ordered W0.5Mo0.5Se0.25Te1.75 (No. 156), (0001) biaxial strain, ε = -2% / rev-vdW-DF2 / average electron effective mass: 0.50 m0
B2 rubidium iodide / PBEsol+SOC / average electron effective mass: 0.28 m0 [lab value: RbI (Fm-3m): electron mass 0.72 m_e (polaron mass, low temperature, cyclotron resonance)]
ordered GaP0.4As0.6 (No. 119), -2.4% equibiaxial strain in (001), other strain components zero / LDA / average electron effective mass: 0.33 m0
cubic perovskite strontium stannate / r²SCAN / average electron effective mass: 0.23 m0
wurtzite FH4N, +1% equibiaxial strain in (0001), other strain components zero / r²SCAN / average electron effective mass: 0.64 m0
ordered SnS1.25Se0.75 (No. 160), (0001) biaxial strain, ε = +0.8% / PBE / average electron effective mass: 0.35 m0
hexagonal sodium antimonide / r²SCAN / average electron effective mass: 0.12 m0
Pb4S5Sb2Te2 (No. 166), under uniaxial strain of -1.6% in the [1-100] direction / vdW-DF-cx (remark: doubtful: the gap is so narrow that the bands may be inverted) / average electron effective mass: 0.10 m0
ordered Ge0.5Si2.5N4 (No. 6), (010) biaxial strain, ε = +2.4% / GFN1-xTB (tight binding) / average electron effective mass: 0.89 m0
Ba3HfO9Zr2 (No. 38), using the Ba3HfTi2O9 cell parameters / r²SCAN / average electron effective mass: 0.49 m0
MnO6SiSr2 (No. 164) / PBEsol (remark: not the ground state) / average electron effective mass: 1.44 m0
scandium aluminate (No. 161) / LDA / average electron effective mass: 3.09 m0
ordered Hf0.5Zr0.5NBr, sheet, uniaxially strained in-plane by +6%, normal to a shortest lattice vector / PBE / average electron effective mass: 0.61 m0
Ga4Br7 (R-3m) / r²SCAN / average electron effective mass: 0.59 m0
Al3PAsSb (Cm) / PBE / average electron effective mass: 0.34 m0
wurtz-stannite CdLi2S4Sn, +3% equibiaxial strain in (010), other strain components zero / mBJ / average electron effective mass: 0.42 m0
InAl3O6 (Cm) / BLYP / average electron effective mass: 0.34 m0
cubic strontium titanate (No. 221) / WC / average electron effective mass: 0.58 m0 [lab value: electron mass 1.3 m_e (density-of-states, degenerate n-type, Schottky barrier tunnelling)]
CdMgO3Zn (No. 8) / PBEsol / average electron effective mass: 0.18 m0
O3ScY (No. 161), under uniaxial strain of -1.5% in the [0001] direction / mBJ (remark: doubtful) / average electron effective mass: 2.92 m0
rutile titanium dioxide, shear strain of +5.4% between the [110] and [001] directions / PBEsol (remark: doubtful) / average electron effective mass: 0.82 m0 [lab value: unstrained TiO2 (anatase, I41/amd): electron mass 1 m_e (approximate)]
O6Pb2SnTi (No. 38) / PBE / average electron effective mass: 0.43 m0
BaO9Sr2Zr3 (No. 65) / PBE / average electron effective mass: 0.51 m0
InScO3 (R32) / PBEsol / average electron effective mass: 0.35 m0
lanthanum scandate (No. 167) / PBE (remark: doubtful) / average electron effective mass: 1.25 m0
KMgSb (No. 129), -4.5% equibiaxial strain in (110), other strain components zero / LDA / average electron effective mass: 0.27 m0
Ba2ZrTiO6 (Pmm2), +1.5% uniaxial strain along [001] / LAK (remark: doubtful) / average electron effective mass: 1.00 m0
α-cesium lead iodide (No. 221) / vdW-DF-cx / average electron effective mass: 0.15 m0
tetragonal strontium magnesium tungstate, at 20 GPa / mBJ (remark: doubtful) / average electron effective mass: 1.59 m0
NbO5Ta (No. 6), under uniaxial strain of -1% in the [001] direction / PBE (remark: doubtful) / average electron effective mass: 0.62 m0
natisite-type lithium titanium silicate, (001) biaxial strain, ε = -0.75% / PBEsol / average electron effective mass: 1.96 m0
AlGa2O6Sc (No. 8) / PBE / average electron effective mass: 0.34 m0